Ti4Al2CN [P-3m1], neutral Ti vacancy (next to 3 N), 32-atom cell
functional: DFT (PBE)
D(E) averaged from about 0.4 eV below to about 0.4 eV above E$_{F}$: 0.436 states/eV per atom

Hf1 Pt1 S1 Se1 Te2, isolated sheet
functional: DFT (PBE)
remark: doubtful
D(E) averaged from about 0.4 eV below to about 0.4 eV above E$_{F}$: 0.249 states/eV per atom

Al1 Pb1 Zr4 [P-6m2], Sc$_{\mathrm{Zr}}$ (next to 2 Al, 3 Pb and 6 Zr), 1 in 24
functional: DFT (PBE)
D(E) averaged from about 0.4 eV below to about 0.4 eV above E$_{F}$: 0.781 states/eV per atom

Al4 Cu1 Ir1 [R-3m], v$_{\mathrm{Cu}}^{0}$, 24-atom cell
functional: r2SCAN+SOC
D(E) averaged from about 0.4 eV below to about 0.4 eV above E$_{F}$: 0.350 states/eV per atom

C2 Ge1 Si3 [I-4m2], As$_{\mathrm{Ge}}$, 1 in 5
functional: r2SCAN meta-GGA
D(E) averaged from about 0.4 eV below to about 0.4 eV above E$_{F}$: 0.108 states/eV per atom

Hf1 Se6 Ta1 Zr1, v$_{\mathrm{Se}}^{0}$ (next to 1 Hf and 2 Zr) in a sheet, 27-atom cell
functional: r2SCAN meta-GGA
D(E) averaged from about 0.4 eV below to about 0.4 eV above E$_{F}$: 0.387 states/eV per atom

TaNb2N3 [P-6m2], Bi substituting for Nb, under +1.5% of biaxial strain in the (0001) plane, 1 in 8
functional: r2SCAN meta-GGA
D(E) averaged from about 0.4 eV below to about 0.4 eV above E$_{F}$: 0.179 states/eV per atom

Hf1 Mo1 N2 [P-6m2], C$_{\mathrm{N}}$, 25% C
functional: DFT-LDA
D(E) averaged from about 0.4 eV below to about 0.4 eV above E$_{F}$: 0.494 states/eV per atom

Ge2 Si1 Sn1 [R3m]
functional: DFT-LDA
D(E) averaged from about 0.4 eV below to about 0.4 eV above E$_{F}$: 0.077 states/eV per atom

HgBa2CuO4 [P4/mmm]
functional: DFT (PBE)
remark: doubtful
D(E) averaged from about 0.4 eV below to about 0.4 eV above E$_{F}$: 0.091 states/eV per atom

CuTe, neutral Cu vacancy in a sheet, 32-atom cell
functional: DFT (PBEsol)
D(E) averaged from about 0.4 eV below to about 0.4 eV above E$_{F}$: 0.350 states/eV per atom

Hf1 S2 Se2 W1 [P3m1]
functional: rev-vdW-DF2
D(E) averaged from about 0.4 eV below to about 0.4 eV above E$_{F}$: 0.199 states/eV per atom

TaNbN2 [P-3m1], neutral N vacancy (next to 6 Nb), 32-atom cell
functional: DFT (PBEsol)
D(E) averaged from about 0.4 eV below to about 0.4 eV above E$_{F}$: 0.335 states/eV per atom

C2 Ge1 Zn1 Zr4 [P-6m2]
functional: DFT (PBEsol)
D(E) averaged from about 0.4 eV below to about 0.4 eV above E$_{F}$: 0.502 states/eV per atom

C3 Hf4 N1 [R-3m], S$_{\mathrm{C}}$ (site 2 of 2), 1 in 12
functional: optB88-vdW
D(E) averaged from about 0.4 eV below to about 0.4 eV above E$_{F}$: 0.211 states/eV per atom

Ag2 Na1 [Fd-3m], v$_{\mathrm{Ag}}^{0}$, 24-atom cell
functional: PBE+D3(BJ)
D(E) averaged from about 0.4 eV below to about 0.4 eV above E$_{F}$: 0.284 states/eV per atom